{"compound": "Cd3Fe2As3P7", "space_group": "R3m, #160", "method": "PBE", "heat of formation [eV per atom]": 0.05}
{"compound": "YYbAl2O6", "space_group": "P-3m1, #164", "method": "MACE-MPA-0 (machine-learned potential)", "heat of formation [eV per atom]": -3.12}
{"compound": "K2AgBiI6", "space_group": "Fm-3m, #225", "method": "PBEsol", "heat of formation [eV per atom]": -0.93}
{"compound": "NbMoS4", "space_group": "Cm, #8", "method": "r2SCAN+rVV10+SOC", "remark": "doubtful: it includes the strain energy of another functional's geometry", "heat of formation [eV per atom]": -1.17}
{"compound": "HfZr2MoN4", "space_group": "C2/m, #12", "method": "r²SCAN", "heat of formation [eV per atom]": -1.63}
{"compound": "TaMo2W4Al", "space_group": "P4/mmm", "method": "MACE-MPA-0 (machine-learned potential)", "heat of formation [eV per atom]": 0.04}
{"compound": "Mg2SSe", "space_group": "P3m1", "method": "WC", "heat of formation [eV per atom]": -1.36}
{"compound": "Mn3SnN", "space_group": "R-3m, #166", "method": "PBE", "heat of formation [eV per atom]": -0.19}
{"compound": "Ni3Si (trinickel silicide)", "space_group": "Pm-3m, #221", "method": "PBE", "heat of formation [eV per atom]": -0.45, "measured": "formation enthalpy -149.1 kJ/mol, or -0.3863 eV/atom (298 K)"}
{"compound": "Li2TaNbO6", "space_group": "C2/c, #15", "method": "PBE", "remark": "doubtful: it includes the strain energy of another functional's geometry", "heat of formation [eV per atom]": -2.58}
{"compound": "Zr2CN", "space_group": "Pnma, #62", "method": "PBEsol", "heat of formation [eV per atom]": -1.32}
{"compound": "Al3Ga3As4Bi2", "space_group": "Cm", "method": "PET-OMAD-S+D3(BJ) (machine-learned potential)", "heat of formation [eV per atom]": -0.12}